First-principles data

According to PBEsol, tetragonal PdCo2Si2 (space group P4/mbm) ((100) plane strained biaxially by +2.4%, remaining dimensions unchanged) has a DOS near EF (about ±0.2 eV) of 0.576 states/eV per atom, a strain energy of 20.04 meV atom⁻¹ and a half-trace of the in-plane stress tensor (compression negative) of 11.03 GPa. At the HSE06 level, 8H-SiC ((11-20)-plane biaxial strain: -0.8%) shows a cell parameter a of 3.056 Å, a c lattice constant of 19.93 Å, a volumetric mass density of 3.287 g/cm³, an average nearest-neighbor distance ⟨dNN⟩ of 1.870 Å, a minimum first-shell coordination distance d_min of C of 1.869 Å and a first-shell C bond distance (max.) of 1.878 Å. When unstrained SiC (6H, P63mc) is measured, the density is 3.218 g/cm³ (300 K, X-ray powder diffraction). When unstrained SiC (8H, P63mc) is measured, a = 3.079, c = 20.147 Å (300 K). According to PET-OMAD-S (machine-learned potential), cubic Cu4IrMo (space group F-43m) has a formation energy from the elements of 0.09 eV/atom. At the MACE-MPA-0 (machine-learned potential) level, CaRh2Sn7 (space group I4/mmm) shows a formation energy from the elements of -0.39 eV/atom.